Computed values

[r2SCAN meta-GGA] 3C polytype of SiC (F-43m) in which nitrogen substitutes for 1.56% of the silicon atoms (7.6×10²⁰ dopants per cm³), regular array of uncharged dopant atoms, r2SCAN-optimized cell of the undoped host, site point group 3m, spin-orbit effects omitted (remark: not checked against measurements): electron–dopant scattering potential (rms matrix element × cell volume) for states 1.44 Å⁻¹ apart and 0.00 eV from the band edge = 23 eV Å³
[HSE06-D3(BJ) on r²SCAN+rVV10 geometries] AbA AbA-stacked WSe₂ bilayer at 0° twist, under +2% biaxial strain, stacking listed bottom to top, anions in uppercase (remark: not checked against measurements; sensitive to the layer spacing, which this method didn't relax): E − E(AbA BcB) = 146.17 meV per unit cell
[PBEsol (partly with r²SCAN force constants) + T-matrix and Boltzmann transport] rhombohedral ZnInGaO₄ (space group R3m), vanadium at the Ga position, ordered approximant, net defect charge +2 e, 1×10²⁶ defects/m³, e-ph scattering omitted (remark: the same calculation in r2SCAN missed its lab check on dopants that give free carriers; the real, disordered material conducts heat much less well): mean phonon-defect scattering rate at 0.5 THz (mass perturbation only) = 0.00044 ns⁻¹, mean phonon-defect scattering rate at 1 THz (mass perturbation only) = 0.0069 ns⁻¹, mean phonon-defect scattering rate at 1.5 THz (mass perturbation only) = 0.036 ns⁻¹, mean phonon-defect scattering rate at 2 THz (mass perturbation only) = 0.10 ns⁻¹, mean phonon-defect scattering rate at 3 THz (mass perturbation only) = 0.25 ns⁻¹, mean phonon-defect scattering rate at 4 THz (mass perturbation only) = 1.4 ns⁻¹
[PBE0-D3(BJ)//ωB97X-D3(BJ)] gas-phase dissociative ionization e⁻ + GeEtCl3 → GeEtCl2 + Cl⁺ + 2 e⁻ (remark: not checked against measurements): 0 K thermochemical limit for the reaction = 16.93 eV
[LAK + defect scattering theory] Ni2Si (space group Pnma), interstitial H (remark: not checked against measurements): average residual resistivity per at.% over crystal directions, dilute limit = 1.40 μΩ cm per at.%
[r²SCAN-D4/SMD//B3LYP-D4 with no outer waters] complexation reaction [Ge(OH)₄] + H₂O₂ → [Ge(HO₂)(OH)₃(H₂O)] in water, ligand, in any protonation state: peroxide (remark: not checked against measurements, and ωB97M-V/SMD's mean absolute error on binding constants is 8.1 log units): decimal logarithm of the equilibrium constant K at 25 °C = -5.3
[r²SCAN+rVV10] a-SiO₂ (4.1 OH/nm²), C atom (in CH3; bonded to 3 H, and to O of the surface) of reacted CH2 (turned into CH3 (with H from the slab, on O)), coverage = 0.69/nm2 (remark: one small patch, and a learned potential made the glass; the surface is metastable, as it has a lower form; other products may be lower): bond length d(C-H) = 1.09 Å, C–O(surf) bond length = 1.44 Å, height above the topmost non-hydrogen atom of the adsorbate-free surface = -0.2 Å
[r²SCAN+rVV10] GaAs(100)-(2×2), ending in As dimers with one H each, etch step *AsH + HBr(g) → Br (on 2 Ga) + *AsH-H (HBr splitting its H-Br bond), A = 1.28 nm² per surface cell: As-H separation at the saddle point (bond formed in the reaction) = 1.70 Å, r(Br-H) at the TS, bond broken = 1.83 Å, lower bound for the TS imaginary mode (magnitude) = 223 1/cm
[LAK on r²SCAN geometries] amorphous In-Ga-Zn-O (In:Ga:Zn = 4:2:3), O atom (bonded to 1 In and 2 Ga; 1.99 Å from the defect) at interstitial H (charge -1; as a hydroxyl; nearest metals Zn at 2.4 Å, Zn at 2.4 Å, Ga at 2.5 Å, Zn at 2.6 Å and Ga at 2.8 Å) (remark: such values missed their lab check; a learned potential made the glass; it may ionize in a larger cell; metals trap two of the electrons, and in HSE06 such forms are almost never as stable as charge +1): nuclear quadrupole coupling constant C_Q of ¹⁷O = 4.39 MHz
[HISS] H interstitial defect near the SiO₂–GaN(11̄00) interface, 5.7 Å into the GaN from interface 1, bonded to 1 Ga + 1 N at charge +1, bonded to 3 Ga at charge -1, Fermi level at the VBM of GaN, against H2 molecules (remark: one site in one model; the H stays a proton, with its electrons on the stack's own atoms; not checked against measurements): E_f (q = 0) = 2.86 eV
[HSE06 hybrid DFT] interstitial O₂ molecule in In₂O₃ (amorphous), site: beside a void, species at charge 0: triplet O₂, metal bonds: In at 2.50 Å for one O, none for the other O (remark: a learned potential made the glass; not checked against measurements, and a related check on crystals missed; one site in one model): acceptor level (0/-1) below E_c = 1.06 eV
[harmonic transition-state theory on optB88-vdW//rev-vdW-DF2] the reaction Si3H8* + Cl* → SiH3SiH2SiH2* + HCl* on Si-terminated C54-TiSi2(111) (remark: the same calculation in rev-vdW-DF2 missed its lab check on barriers): log10 of the forward rate constant in s⁻¹ at 200 °C, per site at unit coverages = 0.9, log10 of the forward rate constant in s⁻¹ at 300 °C, per site at unit coverages = 3.1, log10 of the forward rate constant in s⁻¹ at 400 °C, per site at unit coverages = 4.6, log10 of the reverse reaction rate per site in s⁻¹ at unit coverages and 300 °C = 8.2